DFT results

Mg2Sc6CO (space group Fm-3m) by DFT-HSE06 -> electronic density of states near the Fermi level (within about 0.2 eV) 0.529 states/eV per atom, isotropic shear modulus μ (Hill approximation) 61.07 GPa, E_Hill 149.2 GPa, C11 142.5 GPa, C12 62.61 GPa, C44 81.16 GPa
orthorhombic CGe7 (space group Pmm2) by rSCAN -> electronic density of states near the Fermi level (within about 0.2 eV) 0.049 states/eV per atom